DFT results

TiUBaO6 [No. 14] by r2SCAN+SOC → SOC-induced valence-band spin splitting 0.00 meV, VB spin-splitting coefficient α 0.00 eV Å, CB spin splitting 0.00 meV, spin-splitting parameter α of the conduction band 0.00 eV Å
C8H6N2O [P21/c] by r2SCAN+rVV10 → mh* along a 9.3 m₀, mh* (⊥ ab plane) 16 m₀
SnZnCsCl5 [No. 15] by r2SCAN+rVV10 → 5p-projected electron count per Sn site in the occupied bands 1.3, 3p-projected electron count per Cl site in the occupied bands 5.6, chlorine 3p band centre (filled states only, valence band top at zero) -2.77 eV
W2NaO2Br6 [No. 44] by r2SCAN+U+rVV10 → magnetization M 0.00 μB per atom